Simulation summary

crystal  method  binding energy per unit area [meV/Å^2]  interfacial distance [Å]  interface dipole Δ [eV]
CaFI/ZrSeS vdW heterojunction  r2SCAN+rVV10  11.1  3.59  -0.0762